Simulation summary

vdW-DF2 run on Hf3TiS5Se3 [P3m1, #156], bismuth on the titanium site, site fraction 1/4 (remark: doubtful) finished: total spin magnetic moment of the cell = 0.419 μ_B, highest spin moment of any atom = 0.055 μ_B
PBEsol run on NbMo [Cmmm], (100) surface, 8.0 Å film finished: vacuum work function = 3.84 eV